r2SCAN with semicore states gives an In atom (bonded to 6 O at 2.10 to 2.35 Å) in amorphous InGaZnO4 (defect-free, quenched sample 3) (remark: such values missed their lab check, which had only other elements; a learned potential made the glass) a quadrupole coupling C_Q of ¹¹⁵In of 141 MHz.